Q: What does DFT (LDA) give for Ge2BiSb3Se8 in Cm (remark: doubtful: it includes the strain energy of another functional's geometry)?
A: The formation energy per atom is -0.06 eV per atom.

Q: What does WC give for Fe3Ni4 in C2/m (biaxially strained by -2% in the (100) plane)?
A: The density of states within about 0.2 eV of the Fermi energy is 0.953 states/eV per atom, the spin polarization near E_F is -66.20 % and the highest spin moment of any atom is 2.690 μB.

Task: estimate the DFT-PBE result for CuGaTi2O6 in R3.
Answer: c33 245.8 GPa, c44 40.26 GPa, isotropic Poisson ratio (VRH) 0.345, polycrystalline longitudinal sound velocity 6.904 km s⁻¹, transverse acoustic velocity v_T in polycrystalline form 3.355 km s⁻¹ and Debye temperature (elastic) 512.9 K

Task: estimate the LAK result for TaZrN2 in P-6m2 (on the lattice of HfZrN2).
Answer: density of states within about 0.2 eV of the Fermi energy 0.442 states/eV per atom

Task: estimate the DFT-PBEsol result for PbZrO3 in Amm2 (+1.6% biaxial strain in the (010) plane, other dimensions held).
Answer: m_e* 0.36 mₑ

Q: What does DFT-PBEsol give for GaPN2O in Cm (biaxially strained by +1.5% in the (001) plane)?
A: The cell parameter a is 5.423 Å, the b lattice parameter is 8.925 Å, the unit-cell parameter c is 5.016 Å, the D_calc is 3.960 g cm⁻³, the mean nearest-neighbor separation is 1.660 Å and the shortest P–neighbor distance in the first coordination shell is 1.569 Å.

Task: estimate the DFT-r2SCAN result for GaBP2 in P3m1.
Answer: formation energy per atom -0.22 eV per atom

Task: estimate the PET-OMat-S (machine-learned potential) result for Co2NiSi6 in P-3m1.
Answer: volume per atom 12.9 Å^3/atom

Task: estimate the SevenNet-l3i5 (machine-learned potential) result for Ca2In3As3 in P4mm (+0.5% [110] uniaxial strain).
Answer: volume per atom 25.9 Å^3/atom

Q: What does DFT-r2SCAN give for HfZrSi2O8 in I-4m2?
A: The c33 is 490.5 GPa and the c44 is 113.0 GPa.

Q: What does DFT-HSE06 give for a sheet of SnSe?
A: The conduction band minimum below the vacuum level is 3.19 eV.

Q: What does DFT-PBEsol give for CoNiSi4 in P4/mmm (-4.5% biaxial strain in the (001) plane, other dimensions held) (remark: without LO-TO splitting)?
A: The highest phonon wavenumber at q = 0 (without LO–TO splitting) is 486 cm^-1.